{"formula": "BaMg3O4", "sg": "Pm-3m", "xc": "DFT-LDA", "remark": "doubtful: it includes the strain energy of another functional's geometry", "excess enthalpy over a mechanical mixture of Fm-3m MgO and Fm-3m BaO [meV per atom]": 688.9}
{"formula": "Zr6CN5", "sg": "P-31m", "xc": "GGA-PBEsol", "electronic density of states near the Fermi level (within about 0.4 eV) [states/eV per atom]": 0.272, "VRH shear modulus G [GPa]": 154.8, "isotropic Young's modulus in the Voigt–Reuss–Hill (VRH) scheme [GPa]": 387.0, "elastic tensor component C11 [GPa]": 491.6, "elastic tensor component C12 [GPa]": 151.4, "elastic tensor component C13 [GPa]": 121.0}
{"formula": "CaCdOTe", "sg": "P63mc", "xc": "HSE", "elastic tensor component C13 [GPa]": 33.28, "elastic tensor component C33 [GPa]": 79.13, "elastic tensor component C44 [GPa]": 22.67, "Poisson's ratio (Hill)": 0.302, "longitudinal wave speed c_L in a polycrystal [km/s]": 3.970, "speed of sound (shear waves, polycrystal) [km/s]": 2.114}
{"formula": "CuAgHgSnSe2Te2", "sg": "C2", "case": "ε_biax = +0.8% in the (010) plane", "xc": "DFT-LDA", "electronic density of states near the Fermi level (within about 0.2 eV) [states/eV per atom]": 0.108}